When Ag1 Ge1 In1 S4 (space group I-4) is calculated with r2SCAN, of the electrons alone, the refractive index (RI) is 2.467 and the n_max − n_min is 0.018.
When Ac1 Cs1 F6 Li2 (space group Fm-3m) is calculated with r2SCAN, of the electrons alone, at long wavelengths, the refractive index (RI) is 1.627 and the n_max − n_min is 0.000.
When CoAlV2O8 (space group Cm) is calculated with PBE, of the electrons alone, at long wavelengths, the refractive index (RI) is 2.991 and the n_max − n_min is 0.864.
We ran r2SCAN, of the electrons alone, at long wavelengths on perovskite NdTiO2N and found that its refractive index (RI) is 2.918 and its n_max − n_min is 0.607.
When Cs1 K1 La2 O4 (space group Pm) is calculated with PBEsol, of the electrons alone, the refractive index (RI) is 1.998 and the n_max − n_min is 0.116.
When F6 Li1 Na1 Ra2 (space group P4/mmm) is calculated with r2SCAN, of the electrons alone, at long wavelengths, the refractive index (RI) is 1.574 and the n_max − n_min is 0.000.
We ran r2SCAN, of the electrons alone, at long wavelengths on KSrNbO4 (space group P4/nmm) and found that its refractive index (RI) is 2.002 and its n_max − n_min is 0.122.
We ran r2SCAN, of the electrons alone, at long wavelengths on F6 In1 K3 (space group R-3) and found that its refractive index (RI) is 1.397 and its n_max − n_min is 0.001.
We ran r2SCAN, of the electrons alone, at long wavelengths on Ca1 La2 O4 (space group Fd-3m) and found that its refractive index (RI) is 1.900 and its n_max − n_min is 0.000.
We ran r2SCAN, of the electrons alone, at long wavelengths on Rb2W4O13 (space group P2) and found that its refractive index (RI) is 1.961 and its n_max − n_min is 0.258.
When ZnInGaSe4 (space group I-4) is calculated with r2SCAN, of the electrons alone, at long wavelengths, the refractive index (RI) is 2.614 and the n_max − n_min is 0.002.
We ran r2SCAN, of the electrons alone, at long wavelengths on F6 Mg1 Si1 (space group Fm-3m) and found that its refractive index (RI) is 1.345 and its n_max − n_min is 0.000.
We ran r2SCAN, of the electrons alone, at long wavelengths on Ba1 Li2 O8 W2 (space group P-3) and found that its refractive index (RI) is 1.629 and its n_max − n_min is 0.009.
When B2 F7 Rb1 (space group C2) is calculated with r2SCAN, of the electrons alone, at long wavelengths, the refractive index (RI) is 1.298 and the n_max − n_min is 0.015.
We ran r2SCAN, of the electrons alone, at long wavelengths on C1 Na2 O3 (space group C2) and found that its refractive index (RI) is 1.506 and its n_max − n_min is 0.142. Experiment gives C1 Na2 O3 (phase not stated) a refractive index of 1.535 (single listed value).
We ran r2SCAN, of the electrons alone, at long wavelengths on Mo1 O4 Zn1 (space group Fd-3m) and found that its refractive index (RI) is 1.961 and its n_max − n_min is 0.000.
We ran r2SCAN, of the electrons alone, at long wavelengths on Hf1 O9 Re2 (space group P-4m2) and found that its refractive index (RI) is 1.757 and its n_max − n_min is 0.084.
When pyrargyrite (Ag3SbS3) (space group R3c) is calculated with r2SCAN, of the electrons alone, at long wavelengths, the refractive index (RI) is 2.813 and the n_max − n_min is 0.191. In the lab, it shows a refractive index of 3.1 (pyrargyrite, at 589 nm) and a size of the birefringence of 0.2 (pyrargyrite, at 589 nm, uniaxial negative).
We ran r2SCAN, of the electrons alone, at long wavelengths on Ca4N2IBr (space group R-3m) and found that its refractive index (RI) is 2.203 and its n_max − n_min is 0.024.
When cubic double perovskite Ba2CaMoO6 is calculated with r2SCAN, of the electrons alone, at long wavelengths, the refractive index (RI) is 2.106 and the n_max − n_min is 0.000.
When Y2Zr3O9 (space group P1) is calculated with r2SCAN, of the electrons alone, at long wavelengths, the refractive index (RI) is 2.117 and the n_max − n_min is 0.031.
We ran r2SCAN, of the electrons alone, at long wavelengths on O6 P2 Pb1 (space group C2) and found that its refractive index (RI) is 1.665 and its n_max − n_min is 0.050. Experiment gives O6 P2 Pb1 (amorphous) a refractive index of 1.772 (at 546.1 nm).
We ran r2SCAN, of the electrons alone, at long wavelengths on Y2Ti3MoO12 (space group P-1) and found that its refractive index (RI) is 2.377 and its n_max − n_min is 0.227.
When F1 O3 P1 Sn1 (space group P1) is calculated with r2SCAN, of the electrons alone, at long wavelengths, the refractive index (RI) is 1.657 and the n_max − n_min is 0.053.